First-principles data

CHGNet 0.3.0 (machine-learned potential) gives Sn5SSeTe3 (space group I4mm) (+3% biaxial strain in the (110) plane, other dimensions held) a strain energy of 7.615 meV/atom and a direction-averaged in-plane stress σ_ip (positive for tension) of 1.103 GPa.
optB88-vdW gives GeBiSbTe4 (space group I-4m2) a formation enthalpy of -0.04 eV per atom.
DFT-PBE predicts that WTaS2Se2 (space group Pm) (remark: doubtful: it includes the strain energy of another functional's geometry) has a formation enthalpy of -0.77 eV per atom.
PBE+D3(BJ) predicts that KNbCl6 (potassium hexachloroniobate(V)) (space group F-43m) (ε_biax = +2.4% in the (001) plane) (remark: without LO-TO splitting) has a highest-frequency Γ mode without LO–TO splitting of 361 cm⁻¹.